Calculations on Ru₃PtGa₄ in R3̄m with DFT-PBEsol yield a density of electronic states g(E) within roughly 0.4 eV on either side of the Fermi level of 0.416 states/eV per atom.
Calculations on Pd₈Au₂Te in C2/m with OFR2 yield a density of electronic states g(E) within roughly 0.4 eV on either side of the Fermi level of 0.903 states/eV per atom.
Calculations on an aluminum substitutional on platinum in PtSi₂ in Fm3̄m (substitution level 1/16) with DFT-r2SCAN yield a density of electronic states g(E) within roughly 0.4 eV on either side of the Fermi level of 0.266 states/eV per atom.
With optB88-vdW, we obtain for Hf substituting for Ti in Ti2Mo in I4/mmm (1 in 18) a density of electronic states g(E) within roughly 0.4 eV on either side of the Fermi level of 1.450 states/eV per atom.
With r²SCAN+D3(BJ), we obtain for neutral oxygen at an interstitial site in Ti₆IrGe₂ in P6̄2m (27-atom supercell) a density of electronic states g(E) within roughly 0.4 eV on either side of the Fermi level of 0.831 states/eV per atom.
With BEEF-vdW, we obtain for a neutral silicon monovacancy in Hf₆Si₂P in P31m (54-atom supercell) a density of electronic states g(E) within roughly 0.4 eV on either side of the Fermi level of 0.455 states/eV per atom.
Calculations on Co₂Ga₂Sn in P3̄m1 with DFT-r2SCAN yield a density of electronic states g(E) within roughly 0.4 eV on either side of the Fermi level of 0.705 states/eV per atom.
With DFT-HSE06, we obtain for a neutral tungsten antisite on the molybdenum site (6-fold site) in W₅Mo₅Ge₆ in P1 (32-atom supercell) a density of electronic states g(E) within roughly 0.4 eV on either side of the Fermi level of 0.483 states/eV per atom.
Calculations on a calcium substitutional on magnesium (next to 4 Ir, 4 Li and 6 Mg) in Li₂MgIr in P4̄3m (substitution level 1/8) with r²SCAN-L yield a density of electronic states g(E) within roughly 0.4 eV on either side of the Fermi level of 0.334 states/eV per atom.
Calculations on MgCdIr₂Rh₂Al₂ in P4̄m2 with DFT (LDA) (remark: doubtful) yield a density of electronic states g(E) within roughly 0.4 eV on either side of the Fermi level of 0.376 states/eV per atom.
Calculations on a neutral tin monovacancy (site 2 of 4) in MgLa₂Sn₉ in P4/mmm (24-atom supercell) with r²SCAN+SOC yield a density of electronic states g(E) within roughly 0.4 eV on either side of the Fermi level of 0.507 states/eV per atom.
Calculations on TiCu2Al in Fm-3m with DFT (LDA) yield a density of electronic states g(E) within roughly 0.4 eV on either side of the Fermi level of 0.459 states/eV per atom.
Calculations on a silver substitutional on cobalt in full-Heusler Co₂FeAl (dopant: Ag, 25%) with BEEF-vdW yield a density of electronic states g(E) within roughly 0.4 eV on either side of the Fermi level of 0.668 states/eV per atom, a near-E_F spin polarization of -45.23 %, a net magnetic moment of the simulation cell (spin only) of 9.433 μB and a largest on-site spin moment of 2.792 μB.
Calculations on a neutral gold monovacancy (next to 8 Au and 4 Zn) in Au₅Ag₄Zn₄ in P1̄ (26-atom supercell) with HISS yield a density of electronic states g(E) within roughly 0.4 eV on either side of the Fermi level of 0.262 states/eV per atom.
With vdW-DF2, we obtain for a neutral Sn-on-Au antisite in AuSn4Sb3 in Pmn21 (32-atom cell) a density of electronic states g(E) within roughly 0.4 eV on either side of the Fermi level of 0.328 states/eV per atom.
Calculations on Mg3PdGa2Al3 in P31m with WC yield a density of electronic states g(E) within roughly 0.4 eV on either side of the Fermi level of 0.352 states/eV per atom.